At the RPBE//r2SCAN+rVV10 level, the reaction In* + 3 HCl(g) + N2H4(g) → In vacancy holding 3 H + InCl3(N2H4)(g) at a top In atom (originally bonded to 5 O) on pristine bixbyite In2O3(111) surface (1.78 nm² surface cell) (remark: not checked against measurements; the last uptake includes an O atom's return to its site) shows an overall reaction energy per atom removed of -2.46 eV.
According to rev-vdW-DF2//r2SCAN+rVV10, the reaction Zn* + 2 F* + Ga(NMe2)3(g) → Zn vacancy + ZnF(NMe2)(g) + GaF(NMe2)2(g) at a top Zn atom (originally bonded to 5 F) on ZnF2(110) (1.65 nm² cell) (remark: r2SCAN+rVV10 missed its lab check on which materials etch) has an overall reaction energy per atom removed of 2.92 eV.
At the RPBE//r2SCAN+rVV10 level, the reaction Al* + 3 F* + 3 Hacac(g) → Al vacancy + Al(acac)3(g) + 3 HF(g) at a top Al atom (originally bonded to 5 F) on 5-fold site of α-AlF3(01-12) (1.92 nm² surface cell) (remark: r2SCAN+rVV10 missed its lab check on which materials etch) shows an overall reaction energy per atom removed of 3.03 eV.
At the rev-vdW-DF2//r2SCAN+rVV10 level, the etch reaction 1/2 Ga2O3(s) + 3 CH3COOH(g) → Ga(CH3COO)3(g) + 1.5 H2O(g) of bulk Ga2O3 [C2/m] (remark: only r2SCAN+rVV10 has a lab check's verdict) shows an overall reaction energy per atom removed of 0.24 eV.
At the HSE06-D3(BJ)//r2SCAN+rVV10 level, the reaction Zr* + 4 F* + Ga(NMe2)3(g) → Zr vacancy + ZrF3(NMe2)(g) + GaF(NMe2)2(g) at a top Zr atom (originally bonded to 6 F) on ZrF4(-111) in the β phase (1.80 nm² surface cell) (remark: r2SCAN+rVV10 missed its lab check on which materials etch) shows an overall reaction energy per atom removed of 2.80 eV.
According to RPBE//r2SCAN+rVV10, the reaction Hf* + 4 F* + PMe3(g) → Hf vacancy + HfF4(PMe3)(g) at a top Hf atom (originally bonded to already come out onto the surface, 6.3 Å from its site, and has 6 F) on surface-fluorinated monoclinic HfO2(-111) (F coverage: 18.3 atoms/nm²) (surface: rebuilt, cell area: 1.31 nm²) (remark: not checked against measurements; the surface has many rebuilt forms, and lower ones may exist; the surface is metastable, as it has a lower form) has an overall reaction energy per atom removed of 0.47 eV.
According to r2SCAN+rVV10, the reaction Hf* + 4 F* + 2 Ga(NMe2)3(g) → Hf vacancy + HfF2(NMe2)2(g) + 2 GaF(NMe2)2(g) at a top Hf atom (originally bonded to 6 F) on HfF4 in amorphous form (1.39 nm² surface cell) (remark: this method missed its lab check on which materials etch; one site of one small amorphous model) has an overall reaction energy per atom removed of 3.78 eV.
According to rev-vdW-DF2//r2SCAN+rVV10, the reaction Zr* + 4 F* + 4 SiBr4(g) → Zr vacancy + ZrBr4(g) + 4 SiFBr3(g) at a top Zr atom (originally bonded to already come out onto the surface, 6.4 Å from its site, and has 6 F) on surface-fluorinated monoclinic ZrO2(-111) (F coverage: 18.0 atoms/nm²) (surface: rebuilt, cell area: 1.33 nm²) (remark: r2SCAN+rVV10 missed its lab check on which materials etch; the surface has many rebuilt forms, and lower ones may exist; the surface is metastable, as it has a lower form) has an overall reaction energy per atom removed of 0.94 eV.